DFT results

Pd8Pt7NbF48 (R-3) was studied in r2SCAN0 (remark: the magnetic order is undecided), where its maximum local magnetic moment equals 1.51 μ_B, its magnetisation μ<sub>0M</sub> equals 0.20 T and its energy gain of the FM state over the most stable alternative spin configuration equals 4 meV per magnetic atom.

tetragonal ZrMgN<sub>2</sub> (I4<sub>1</sub>/amd) was studied in DFT-r2SCAN, where its mass density equals 5.22 g/cm³, its E<sub>hull</sub> (compound itself excluded from the hull) equals -111 meV/atom and its cohesive energy of the solid equals 5.85 eV per atom.

orthorhombic NiRe<sub>3</sub> (Pmmn) was studied in r2SCAN+rVV10, where its ΔH<sub>f</sub> equals -0.10 eV per atom.

Within DFT-r2SCAN, the (101) surface of ZrRh2Cu (P4/mmm) is found to have a surface energy σ of 2.22 J/m^2.